* hydroxylated anatase TiO2(001) surface (4.7 terminal OH/nm²), Ti atom (in C3H9O3Ti; bonded to 3 O, and to 2 O of the surface) of the adsorbed product of the step O-H* + Ti(OMe)4 → O-Ti(OMe)3* + MeOH, θ = 0.78 nm⁻²: r²SCAN ΔSCF on r²SCAN+rVV10 geometries (remark: not checked against measurements; the real surface's full reconstruction is left out; the product may have lower forms; less sure for a transition metal in a compound) core-level Ti 2p3/2 binding-energy shift (relative to Ti bonded to 4 O in gaseous Ti(OMe)4) 0.42 eV, initial-state part of the Ti 2p3/2 shift (relative to Ti bonded to 4 O in gaseous Ti(OMe)4) 1.73 eV, final-state (screening) part of the Ti 2p3/2 shift (relative to Ti bonded to 4 O in gaseous Ti(OMe)4) -1.31 eV